Simulation summary

formula & system & theory & remark & net charge on the attacked La by Bader partitioning [e] & partial charge (Bader) on the leaving O [e] & net atomic charge of the molecule's F from Bader analysis [e] & Bader charge on the transferred H atom [e] \\
\hline
La2Hf2O7 (amorphous) & reaction La-O + HF → La-F + H-O of one molecule with one La-O bond, at one 2.43 Å bond picked for a low transition state, with the attacked La bonded to 5 O, and the leaving O to 1 Hf and 2 La at angles of 118° and 129° to the bond, in the product & r2SCAN+rVV10 & a learned potential made the glass; other bonds change too; the molecule falls apart with no barrier; the attacked bond doesn't fully break & 2.18 & -1.32 & -0.84 & 0.59 \\